First-principles data

At the LDA level, Ga₂SeS (Pmn2₁) shows a calculated E_gap of 1.40 eV. According to HSE06@PBE, the (10-10) facet of 2H-zinc(II) selenide (14.0 Å thin film) has a calculated E_gap of 2.47 eV. Experimentally, bulk ZnSe (wurtzite, P63mc) has a band gap of 2.8 eV (300 K, direct).